Calculated properties

Ga3Bi2 (space group R-3c) was studied in r2SCAN+rVV10, where its density of electronic states at ε$_F$ equals 0.34 per eV per atom.
Within r2SCAN, hexagonal Y$_{10}$Mg$_3$Ni (space group P6$_3$/mmc) is found to have a density of electronic states at ε$_F$ of 1.03 per eV per atom.
rhombohedral Y$_8$PSe$_4$S$_3$ (space group R-3m) was studied in r2SCAN, where its density of electronic states at ε$_F$ equals 0.37 per eV per atom.
orthorhombic La$_5$BiSe$_4$ (space group Immm) was studied in r2SCAN+rVV10, where its density of electronic states at ε$_F$ equals 0.56 per eV per atom.
orthorhombic LaNb$_2$N$_4$ (space group Cmcm) was studied in r2SCAN, where its density of electronic states at ε$_F$ equals 0.19 per eV per atom.
Within r2SCAN, tetragonal Mg$_2$PdIn$_8$ (space group P4/mmm) is found to have a density of electronic states at ε$_F$ of 0.38 per eV per atom.
Within r2SCAN, hexagonal Sc$_8$CoGa$_3$ (space group P6$_3$mc) is found to have a density of electronic states at ε$_F$ of 0.13 per eV per atom.
Within r2SCAN, Mg2Cu3Ge (space group R-3m) is found to have a density of electronic states at ε$_F$ of 0.25 per eV per atom.
orthorhombic Ru$_6$GaAl$_5$ (space group Immm) was studied in r2SCAN, where its density of electronic states at ε$_F$ equals 0.78 per eV per atom.
monoclinic Sc$_5$Se$_5$S$_2$ (space group C2/m) was studied in r2SCAN, where its density of electronic states at ε$_F$ equals 0.20 per eV per atom.
Within r2SCAN, monoclinic WMo$_5$ (space group C2/m) is found to have a density of electronic states at ε$_F$ of 0.53 per eV per atom.
La4GeAs2Se (space group P2/m) was studied in r2SCAN+rVV10, where its density of electronic states at ε$_F$ equals 0.13 per eV per atom.
CoPt2Se6 (space group C2/m) was studied in r2SCAN+rVV10, where its density of electronic states at ε$_F$ equals 0.34 per eV per atom.
Within r2SCAN, orthorhombic Sc$_2$Nb$_3$Ge$_3$ (space group Amm2) is found to have a density of electronic states at ε$_F$ of 0.45 per eV per atom.
Within r2SCAN, FeIr6Zn (space group P4/mmm) is found to have a density of electronic states at ε$_F$ of 0.81 per eV per atom.
Within r2SCAN, Ta2FeRh9 (space group P4/mmm) is found to have a density of electronic states at ε$_F$ of 0.61 per eV per atom.
rhombohedral BaSrPtAl (space group R3m) was studied in r2SCAN+rVV10, where its density of electronic states at ε$_F$ equals 0.71 per eV per atom.
Within r2SCAN, tetragonal BaRh$_4$B$_4$ (space group P4$_2$/n) is found to have a density of electronic states at ε$_F$ of 0.52 per eV per atom.
rhombohedral Zr$_4$MoC$_5$ (space group R-3m) was studied in r2SCAN, where its density of electronic states at ε$_F$ equals 0.24 per eV per atom.
Within r2SCAN, ScRhAl (space group Pnma) is found to have a density of electronic states at ε$_F$ of 0.57 per eV per atom.
triclinic NiPd$_2$Sn$_8$ (space group P-1) was studied in r2SCAN, where its density of electronic states at ε$_F$ equals 0.48 per eV per atom.
Within r2SCAN, TiVMoRh (space group F-43m) is found to have a density of electronic states at ε$_F$ of 0.39 per eV per atom.
Within r2SCAN, orthorhombic CaLaSn$_4$ (space group Cmcm) is found to have a density of electronic states at ε$_F$ of 0.51 per eV per atom.
Within r2SCAN, hexagonal Hf$_5$NiSn$_3$ (space group P6$_3$/mcm) is found to have a density of electronic states at ε$_F$ of 0.79 per eV per atom.
rhombohedral LaNiPdGa (space group R3m) was studied in r2SCAN, where its density of electronic states at ε$_F$ equals 0.63 per eV per atom.
Within r2SCAN, rhombohedral Ta$_4$C$_3$ (space group R3m) is found to have a density of electronic states at ε$_F$ of 0.19 per eV per atom.
Within r2SCAN, Hf3Pt2AuZn3 (space group P-62m) is found to have a density of electronic states at ε$_F$ of 0.59 per eV per atom.
ZrOsGe (space group P-62m) was studied in r2SCAN, where its density of electronic states at ε$_F$ equals 0.44 per eV per atom.
Within r2SCAN+rVV10, La2YSe4 (space group Cmcm) is found to have a density of electronic states at ε$_F$ of 0.41 per eV per atom.
hexagonal CaY$_2$Ga$_6$ (space group P6/mmm) was studied in r2SCAN, where its density of electronic states at ε$_F$ equals 0.37 per eV per atom.
hexagonal Zr$_2$VMn$_3$ (space group P6$_3$/mmc) was studied in r2SCAN, where its density of electronic states at ε$_F$ equals 0.70 per eV per atom.
tetragonal Mn$_2$AgZn$_9$ (space group P4/mmm) was studied in r2SCAN, where its density of electronic states at ε$_F$ equals 0.29 per eV per atom.